Calculated properties

HSE06-D3//r2SCAN+rVV10 run on AlMe3 adsorbed on α-quartz SiO2(0001) with 9.7 F per nm², coverage 0.70 per nm², reacted: split into AlC2H6F (with F from the surface, on F) and CH3 (on Si), 1 Al-C bond opened (remark: not checked against measurements; counts from the monomer, though the vapour can be largely dimers; other products may be lower) finished: reactive adsorption energy E_ads vs. gas-phase adsorbate (more negative = stronger binding) = -1.34 eV
ωB97M-V//r2SCAN+rVV10 run on Si(100)-(2×1) with one OH and one H on each dimer (OH all on the same side of the row) and adsorbed HCOOH, coverage 0.85 per nm², reacted: 1 of its O on 1 Si, its C on 1 Si, inserted into a surface bond, and in the surface 1 Si-Si bond opened (remark: not checked against measurements; other products may be lower) finished: reactive adsorption energy E_ads vs. gas-phase adsorbate (more negative = stronger binding) = -1.19 eV